We ran MS1 on a neutral tellurium vacancy (site 3 of 9) in a sheet of Sc<sub>2</sub>Bi<sub>2</sub>Sb<sub>2</sub>Te<sub>9</sub> (30-atom supercell) (remark: doubtful) and found that its ionization energy is 4.67 eV.
When monoclinic Sr<sub>2</sub>Bi<sub>2</sub>O<sub>2</sub>Te<sub>3</sub> (010) (space group C2/m, No. 12) (thickness t = 4.2 Å) is calculated with r²SCAN+D4, the ionization energy is 5.04 eV.
We ran r2SCAN on trigonal CaMg<sub>2</sub>PBi (11-20) (space group P3m1, No. 156) (thickness t = 8.9 Å) and found that its ionization energy is 4.37 eV.
When tetragonal Sr<sub>2</sub>SbBr (001) (space group I4<sub>1</sub>/amd, No. 141) (thickness t = 10.0 Å) is calculated with PBEsol, the ionization energy is 3.80 eV.
We ran LDA+SOC on a nanosheet of monoclinic SbSe<sub>2</sub> (space group C2/m, No. 12) (1L nanosheet) and found that its ionization energy is 5.25 eV.
We ran optB88-vdW on monoclinic ordered Si<sub>0.5</sub>Sn<sub>0.5</sub> (100) (space group C2, No. 5) (3.8-Å-thick slab passivated with hydrogen) and found that its ionization energy is 5.90 eV.
We ran optB88-vdW on the (11-20) surface of InAl3As2Sb2 (space group P3m1) (8.5 Å film) and found that its ionization energy is 5.18 eV.
When the (001) surface of orthorhombic Sc<sub>2</sub>S<sub>3</sub> (discandium trisulfide) (space group Fddd, No. 70) (thickness t = 21.8 Å) is calculated with r²SCAN+D3(BJ), the ionization energy is 5.70 eV.